## Mg4CdHgCu2Se8 in Pm
r²SCAN results
crystal density: 4.788 g/cm^3
mean distance to the closest neighbouring atom: 2.518 angstrom
a: 7.177 angstrom
unit-cell parameter b: 4.157 angstrom
length of lattice vector c: 13.81 angstrom
angle between the a and c axes of the conventional cell: 100.1 degrees

## orthorhombic perovskite strontium molybdenum trioxide in Imma, orthorhombic, +0.75% uniaxial strain parallel to [001]
HSE12+SOC results
calculated E_gap: 0.00 eV

## trigonal Ta₂NbSiC₄ in P3m1, trigonal
GGA-PBEsol results
ΔH_f: 0.04 eV/atom

## Ir8Ni in I4/mmm
r²SCAN results
V/N: 13.9 Å^3/atom

## monoclinic PdPtZr₂ in P2₁/m, monoclinic
GGA-PBEsol results
V/N: 18.6 Å^3/atom

## rhombohedral NiGaInScO₆ in R3, rhombohedral
GGA-PBEsol results
density of states within about 0.2 eV of the Fermi energy: 0.448 states/eV per atom
spin polarisation of the electronic states near the Fermi level: 100 %
maximum spin magnetic moment on a single atom: 0.757 μB

## monoclinic FeY₂C₂ in C2/m, monoclinic, FM state
DFT-LDA results
density of states within about 0.2 eV of the Fermi energy: 0.652 states/eV per atom
spin polarisation of the electronic states near the Fermi level: 10.81 %
maximum spin magnetic moment on a single atom: 0.496 μB

## trigonal Au₂ScYSi₂ in P3m1, trigonal, at a pressure of 4 GPa
mBEEF results
density of states within about 0.2 eV of the Fermi energy: 0.470 states/eV per atom